{"formula": "Ba1 F6 Sr2", "sg": "P-3m1, #164", "xc": "DFT (r2SCAN)", "E_form [eV/atom]": -4.21}
{"formula": "InBF4", "sg": "F-43m", "xc": "DFT (r2SCAN)", "mass density [g cm⁻³]": 3.38, "E_hull (compound itself excluded from the hull) [meV/atom]": 30, "cohesive energy E_c [eV/atom]": 4.71}